Computed values

gallium nitride by r²SCAN+D3(BJ) -> bulk modulus B 201 GPa; vs measured: bulk modulus 200 GPa
RuSeTe [Pmn21] by DFT-PBE -> bulk modulus B 117 GPa
Hf3Zr [P-6m2] by PET-OMat-S (machine-learned potential) -> bulk modulus B 102 GPa
ferroelectric lithium niobate [R3c] by DFT-PBE -> bulk modulus B 105 GPa; vs measured: bulk modulus 112 GPa
Mg2GeSiN4 [P21] by SevenNet-0 (machine-learned potential) -> bulk modulus B 158 GPa
Ga4TeSSe2 [P3m1] by MACE-MPA-0+D3(BJ) (machine-learned potential) -> bulk modulus B 32 GPa
NbW2CN2 [P-6m2] by PET-MAD-S 1.6 (machine-learned potential) -> bulk modulus B 283 GPa
ScAlB2N4 [Pm] by DFT-PBEsol -> bulk modulus B 219 GPa
Ta2NbC3 [I4/mmm] by PET-OMAD-S (machine-learned potential) -> bulk modulus B 299 GPa
Si3GeSn2 [P3m1] by DFT-PBE -> bulk modulus B 59 GPa
PtCu4 [Immm] by MEAM (force field) -> bulk modulus B 158 GPa
Pd3PtS4 [Fmmm] by DFT-PBEsol -> bulk modulus B 122 GPa
rock-salt sodium fluoride [Fm-3m] by revPBE -> bulk modulus B 38 GPa; vs measured: bulk modulus 46.48 GPa (298 K, isothermal)
MgZnF4 [P-421m] by DFT-PBE -> bulk modulus B 96 GPa
OsRuP4 [P21/c] by PET-OMat-S (machine-learned potential) -> bulk modulus B 196 GPa
MoPBr [P63mc] by PBE+D3(BJ) -> bulk modulus B 64 GPa